1. amorphous InGaZnO4, O atom (bonded to 2 In and 2 Zn; 2.80 Å from the defect) at interstitial H (charge -1; as H on metal; nearest metals Zn at 1.6 Å, Zn at 1.8 Å, Ga at 2.6 Å, Zn at 2.7 Å and In at 3.2 Å): LAK on r2SCAN geometries (remark: such values missed their lab check; a learned potential made the glass; usually not the lowest form at this charge) ¹⁷O quadrupole coupling C_Q (eQV_zz/h) 3.29 MHz
2. amorphous Ga2O3, O atom (bonded to 4 Ga; 3.33 Å from the defect) at an O vacancy (charge 0; the missing O was bonded to 3 Ga; nearest metals Ga at 1.3 Å, Ga at 1.7 Å, Ga at 2.4 Å, Ga at 3.3 Å and Ga at 3.7 Å): LAK on r2SCAN geometries (remark: such values missed their lab check; a learned potential made the glass) ¹⁷O quadrupole coupling C_Q (eQV_zz/h) 2.21 MHz